HfS$_8$Sn$_2$V (space group C2/m, No. 12) (same cell size and shape as TiVSn$_2$S$_8$) was studied in PBEsol, where its avg. NN distance r$_{NN}$ equals 2.442 Å and its average distance from the Hf site to its 6 nearest neighbors equals 2.510 Å.

Within rev-vdW-DF2, trigonal Ge$_2$Sb$_2$Te$_5$ ((0001)-plane biaxial strain: -3%, cell clamped out of plane) is found to have an avg. NN distance r$_{NN}$ of 2.947 Å, a shortest Sb–neighbor distance in the first coordination shell of 2.972 Å and a d$_{max}$ from Sb to its first coordination shell of 3.151 Å.

Within PBEsol, HfN$_5$Nb$_2$Zr$_2$ (space group Immm, No. 71) ((001)-plane biaxial strain: +3%, cell clamped out of plane) is found to have an avg. NN distance r$_{NN}$ of 2.248 Å, a shortest Nb–neighbor distance in the first coordination shell of 2.223 Å and a d$_{max}$ from Nb to its first coordination shell of 2.306 Å.

Within PBEsol, Na$_2$NbO$_6$Ta (space group P4/mmm, No. 123) (shear strain of +3.38% between the [001] and [100] directions) is found to have an avg. NN distance r$_{NN}$ of 2.124 Å, a shortest Ta–neighbor distance in the first coordination shell of 1.973 Å and a d$_{max}$ from Ta to its first coordination shell of 1.977 Å.

Within PBEsol, ZnCdW2O6 (space group R32) (-4.5% biaxial strain in the (0001) plane, other dimensions held) is found to have an avg. NN distance r$_{NN}$ of 1.944 Å, a shortest Zn–neighbor distance in the first coordination shell of 1.926 Å and a d$_{max}$ from Zn to its first coordination shell of 1.926 Å.

GaO$_6$Sc$_3$ (space group R3, No. 146) ((0001)-plane biaxial strain: +2%, cell clamped out of plane) was studied in r²SCAN, where its avg. NN distance r$_{NN}$ equals 2.046 Å, its shortest Ga–neighbor distance in the first coordination shell equals 1.989 Å and its d$_{max}$ from Ga to its first coordination shell equals 2.132 Å.

Within r²SCAN, Al$_3$As$_2$P (space group Imm2, No. 44) (same cell size and shape as Ga$_3$PAs$_2$) is found to have an avg. NN distance r$_{NN}$ of 2.395 Å and an average distance from the Al site to its 4 nearest neighbors of 2.422 Å.

Within PBE, NiAg (space group R-3m) (on the lattice of NiCu) is found to have an avg. NN distance r$_{NN}$ of 2.515 Å and an average distance from the Ag site to its 12 nearest neighbors of 2.521 Å.

Within PBE, I$_6$Rb$_3$Sc (space group Fm$\bar{3}$m, No. 225) (same cell size and shape as K$_3$ScI$_6$) is found to have an avg. NN distance r$_{NN}$ of 3.218 Å and a mean radius of the first coordination shell around the rubidium site of 4.197 Å.

Within LDA, GeO$_8$Si$_3$ (space group C2/m, No. 12) (under uniaxial strain of +2% in the [001] direction, other dimensions fixed) is found to have an avg. NN distance r$_{NN}$ of 1.775 Å, a shortest Si–neighbor distance in the first coordination shell of 1.760 Å and a d$_{max}$ from Si to its first coordination shell of 1.853 Å.

Within rev-vdW-DF2, Bi$_2$GeSb$_2$Te$_7$ (space group P$\bar{3}$m1, No. 164) ((0001)-plane biaxial strain: +1%, cell clamped out of plane) is found to have an avg. NN distance r$_{NN}$ of 3.069 Å, a shortest Te–neighbor distance in the first coordination shell of 3.029 Å and a d$_{max}$ from Te to its first coordination shell of 3.282 Å.

CuAlS2 (space group I-42d) (on the lattice of CuAlSe2) was studied in PBEsol, where its avg. NN distance r$_{NN}$ equals 2.386 Å and its average distance from the S site to its 4 nearest neighbors equals 2.402 Å.

Mo$_4$Si$_{10}$V (space group I4/mmm, No. 139) (under uniaxial strain of +1.6% in the [001] direction, other dimensions fixed) was studied in PBEsol, where its avg. NN distance r$_{NN}$ equals 2.585 Å, its shortest V–neighbor distance in the first coordination shell equals 2.573 Å and its d$_{max}$ from V to its first coordination shell equals 2.604 Å.

Within PBEsol, Ba$_2$O$_6$RuTi (space group Pmm2, No. 25) (shear strain of +2.25% between the [010] and [100] directions) is found to have an avg. NN distance r$_{NN}$ of 2.137 Å, a shortest Ti–neighbor distance in the first coordination shell of 1.959 Å and a d$_{max}$ from Ti to its first coordination shell of 2.009 Å.

O$_4$Sr$_2$Zr (space group I4/mmm, No. 139) (same cell size and shape as Sr$_2$IrO$_4$) was studied in PBEsol, where its avg. NN distance r$_{NN}$ equals 2.100 Å and its average distance from the Zr site to its 6 nearest neighbors equals 2.002 Å.

Within PBEsol, CrLiO$_4$Ti (space group Imma, No. 74) ((010)-plane biaxial strain: +2.4%, cell clamped out of plane) is found to have an avg. NN distance r$_{NN}$ of 1.982 Å, a shortest Cr–neighbor distance in the first coordination shell of 1.993 Å and a d$_{max}$ from Cr to its first coordination shell of 2.011 Å.

Within PBEsol, GeLi$_4$O$_{10}$SiTi$_2$ (space group P$\bar{4}$m2, No. 115) ((001)-plane biaxial strain: +3.6%, cell clamped out of plane) is found to have an avg. NN distance r$_{NN}$ of 1.802 Å, a shortest Li–neighbor distance in the first coordination shell of 2.101 Å and a d$_{max}$ from Li to its first coordination shell of 2.123 Å.

Within PBEsol, BaFe$_2$O$_6$Ti (space group R3, No. 146) (same cell size and shape as BaFe$_2$HfO$_6$) is found to have an avg. NN distance r$_{NN}$ of 2.012 Å and an average distance from the Ti site to its 6 nearest neighbors of 2.005 Å.

Within LDA, a sheet of MgO is found to have an avg. NN distance r$_{NN}$ of 1.967 Å, an out-of-plane distance between the outermost atoms of 0.000 Å, a lattice parameter along the a axis of 2.781 Å and an average distance from the Mg site to its 4 nearest neighbors of 1.967 Å.

TaW$_6$ (space group C2/m, No. 12) ((001)-plane biaxial strain: -3.6%, cell clamped out of plane) was studied in r²SCAN, where its avg. NN distance r$_{NN}$ equals 2.666 Å, its shortest W–neighbor distance in the first coordination shell equals 2.657 Å and its d$_{max}$ from W to its first coordination shell equals 2.731 Å.

A two-dimensional crystal of Ga$_4$SSe$_2$Te$_3$ was studied in PBE, where its avg. NN distance r$_{NN}$ equals 2.497 Å, its out-of-plane distance between the outermost atoms equals 6.613 Å, its lattice parameter along the a axis equals 3.977 Å, its b lattice parameter equals 7.021 Å and its average distance from the Ga site to its 6 nearest neighbors equals 2.886 Å.

CrMoS$_4$ (space group P$\bar{6}$m2, No. 187) ((0001)-plane biaxial strain: +2.4%, cell clamped out of plane) was studied in PBE+D3(BJ), where its avg. NN distance r$_{NN}$ equals 2.361 Å, its shortest Mo–neighbor distance in the first coordination shell equals 2.403 Å and its d$_{max}$ from Mo to its first coordination shell equals 2.403 Å.

Within PBEsol, CdTe (space group I$\bar{4}$m2, No. 119) (same cell size and shape as HgTe) (remark: doubtful: the k-mesh, or the interpolation on it, may be too coarse) is found to have an avg. NN distance r$_{NN}$ of 3.042 Å and an average distance from the Cd site to its 6 nearest neighbors of 3.054 Å.

Within PBE, HfSiTa (space group Amm2, No. 38) (under uniaxial strain of +3% in the [010] direction, other dimensions fixed) is found to have an avg. NN distance r$_{NN}$ of 2.804 Å, a shortest Ta–neighbor distance in the first coordination shell of 2.724 Å and a d$_{max}$ from Ta to its first coordination shell of 2.998 Å.

Within PBE, HfZrO4 (space group Cmmm) (+6.75% shear strain between [100] and [010]) is found to have an avg. NN distance r$_{NN}$ of 2.101 Å, a shortest Hf–neighbor distance in the first coordination shell of 2.099 Å and a d$_{max}$ from Hf to its first coordination shell of 2.101 Å.

Cr3CuN (space group P-4m2) (keeping the Cr3AgN lattice) was studied in PBEsol, where its avg. NN distance r$_{NN}$ equals 2.090 Å and its average distance from the Cu site to its 12 nearest neighbors equals 2.755 Å.

Within PBEsol, sobolevskite (BiPd) (same cell size and shape as PdTe) is found to have an avg. NN distance r$_{NN}$ of 2.781 Å and an average distance from the Bi site to its 6 nearest neighbors of 2.781 Å.

ScAlN2 (space group I41/amd) (+1.6% biaxial strain in the (001) plane, other dimensions held) was studied in PBEsol, where its avg. NN distance r$_{NN}$ equals 2.042 Å, its shortest N–neighbor distance in the first coordination shell equals 1.995 Å and its d$_{max}$ from N to its first coordination shell equals 2.212 Å.

Within PBE, CaMnO$_2$ (space group R$\bar{3}$m, No. 166) (same cell size and shape as EuMnO$_2$) is found to have an avg. NN distance r$_{NN}$ of 2.366 Å and an average distance from the Ca site to its 6 nearest neighbors of 2.429 Å.

Within PBE, a two-dimensional crystal of GeSe$_8$SiSn$_2$ (both in-plane lattice constants changed by +2.4%) is found to have an avg. NN distance r$_{NN}$ of 2.590 Å, an out-of-plane distance between the outermost atoms of 3.071 Å, a shortest Sn–neighbor distance in the first coordination shell of 2.733 Å and a d$_{max}$ from Sn to its first coordination shell of 2.761 Å.

A two-dimensional crystal of LaTe$_3$ (both in-plane lattice constants changed by -0.5%) was studied in PBE, where its avg. NN distance r$_{NN}$ equals 3.187 Å, its out-of-plane distance between the outermost atoms equals 9.616 Å, its shortest La–neighbor distance in the first coordination shell equals 3.258 Å and its d$_{max}$ from La to its first coordination shell equals 3.436 Å.

Within r²SCAN, Zr2TaMoC4 (space group C2/m) (+3% biaxial strain in the (100) plane, other dimensions held) is found to have an avg. NN distance r$_{NN}$ of 2.295 Å, a shortest C–neighbor distance in the first coordination shell of 2.269 Å and a d$_{max}$ from C to its first coordination shell of 2.373 Å.